a free-standing (0001) film of 6 cation layers cut from wurtzite (P63mc) ZnO, 2×2 cell, with 4 × (NH2⁻ added on the positive face and H⁺ added on the negative face) per 36 Å² cell
functional: LDA on r2SCAN+rVV10 geometries
remark: not checked against measurements; includes the effect of the field from its faces' net charge; the bare film is only metastable
ΔE_rxn per pair of charges added to the faces (clean-slab reference, NH₃ consumed, exothermic if negative): -1.036 eV

Pca2_1 HfO₂ (111) slab in vacuum (3 cation layers), polar axis along c, 1×2 supercell, 1 O²⁻ transferred from the negative to the positive surface per 90 Å²
functional: PBEsol on r2SCAN+rVV10 geometries
remark: not checked against measurements
(E − E_bare)/N for N charge pairs placed on the film's surfaces: -0.327 eV
vacuum-level shift on going from the negatively to the positively polarised face: 0.16 eV

Pca2_1 Hf₀.₅Zr₀.₅O₂ (001) slab in vacuum (6 cation layers), polar axis c, Hf and Zr in alternate planes, with 1 × (O added as a peroxide) on each face per 26 Å² cell, faces named by its polarization as cut
functional: HSE06 on r2SCAN+rVV10 geometries
remark: not checked against measurements; the film left that phase as it relaxed, and what it became depends on the search; rough, as the bare film leaves this phase
chemisorption energy per O from O₂ as a peroxo species on the bare film (negative when favoured): 0.302 eV

Pca2_1 ZrO₂ (011) slab in vacuum (8 cation layers), polar axis along c, 1 H₂O adsorbed on each surface per 38 Å² cell
functional: PBEsol on r2SCAN+rVV10 geometries
remark: the same calculation in r2SCAN+rVV10 missed its lab check; includes the effect of the field from its faces' net charge; the bare film is only metastable; it may have no barrier to the lower form; only metastable
average adsorption energy E_ads per H₂O molecule, referenced to the clean slab (negative if favourable): -1.722 eV